crystal	space group	case	method	result
monoclinic C4O2Se4	P2_1/c	keeping the C4O2S4 lattice	rVV10	electron effective mass 1.52 m0
hexagonal TaCrPt6	P-6m2	-	MACE-MPA-0 (machine-learned potential)	lowest zone-centre optic mode frequency (negative when imaginary) 55.65 1/cm
Y2IrNi3	R-3m	-	r²SCAN	DOS near E_F (about ±0.2 eV) 0.892 states/eV per atom
cubic RhNi7	Fm-3m	-	PET-OMat-S (machine-learned potential)	speed of sound (longitudinal, polycrystalline) 5.886 km/s; polycrystalline shear wave velocity 3.174 km/s; θ_D from the mean sound velocity 470.3 K
CaPdBN	P4/nmm	-	r²SCAN+rVV10	theoretical electronic band gap 0.00 eV
monoclinic C8H2F4O4	C2/m	at 4.5 gigapascals	r²SCAN+D3(BJ)	electron effective mass 3.00 m0
tetragonal MoNi9As2	P4/mmm	(110) plane strained biaxially by +1.2%	PBEsol	DOS near E_F (about ±0.4 eV) 1.032 states/eV per atom; E(ε) − E(0) 3.156 meV per atom; mean in-plane normal stress in the tension-positive convention 3.908 GPa
orthorhombic BaYAlO4	Imma	-	HSE06	mean atomic volume 14.6 Å^3/atom
cubic Cu7Pb	Fm-3m	-	r²SCAN+SOC	enthalpy of formation 0.20 eV per atom
tetragonal LaAu4Al3	P4/mmm	-	PET-OMAD-S (machine-learned potential)	incompressibility 99 GPa
orthorhombic NbNi	Pmma	uniaxial [001] strain of +1.2%	TM	mean atomic volume 14.0 Å^3/atom
Pt4NiHg	P4/mmm	-	LDA	incompressibility 252 GPa